DFT results

[transition-state theory on RPBE//r²SCAN+rVV10] F-decorated α-quartz SiO2(0001), 9.7 F per nm², etch step (*O)2SiF2 + Cl2(g) → (*O)SiClF2 + *OCl (Cl2 breaking the Si-O back bond), 1.44 nm² surface cell (remark: r2SCAN+rVV10 missed its lab check on barriers; a lower path may exist): log10 r (r in s⁻¹ per free site) from the gas phase at 1 Torr, 25 °C = -47.4, log10 r (r in s⁻¹ per free site) from the gas phase at 1 Torr, 250 °C = -26.2, log10 r (r in s⁻¹ per free site) from the gas phase at 1 Torr, 600 °C = -14.8